DFT results

## BaCaPt₂As₂ (P-3m1)
r2SCAN results
daylight transmission at 10 nm thickness: 54 %

## LaBiS (I4/mmm)
r2SCAN+rVV10 results
daylight transmission at 10 nm thickness: 46 %

## Ca₂SnS (R-3m)
r2SCAN+rVV10 results
daylight transmission at 10 nm thickness: 51 %

## SrPdGa₂ (R-3m)
r2SCAN results
daylight transmission at 10 nm thickness: 52 %

## BaGe3 (I4/mmm)
r2SCAN results
daylight transmission at 10 nm thickness: 23 %

## MgPt3Ga2 (P6/mmm)
r2SCAN results
daylight transmission at 10 nm thickness: 30 %

## SrAg₆Sb₂ (P4/mmm)
r2SCAN results
daylight transmission at 10 nm thickness: 38 %

## CaPdCuAl (R3m)
r2SCAN results
daylight transmission at 10 nm thickness: 54 %

## Sc₂CSb (R-3m)
r2SCAN results
daylight transmission at 10 nm thickness: 31 %

## Mg₂Pt₂In (Immm)
r2SCAN results
daylight transmission at 10 nm thickness: 48 %

## FrTl₂In (P2₁/m)
r2SCAN results
daylight transmission at 10 nm thickness: 27 %

## SrLa₃O₄Se₃ (Amm2)
r2SCAN results
daylight transmission at 10 nm thickness: 72 %

## SnSbTe₄ (C2/m)
r2SCAN+rVV10 results
daylight transmission at 10 nm thickness: 21 %

## Ca₂InSbAs (P2₁/m)
r2SCAN+rVV10 results
daylight transmission at 10 nm thickness: 41 %

## YSnS (P4/nmm)
r2SCAN results
daylight transmission at 10 nm thickness: 49 %

## Ca₂SbAs₂ (P4/mbm)
r2SCAN+rVV10 results
daylight transmission at 10 nm thickness: 40 %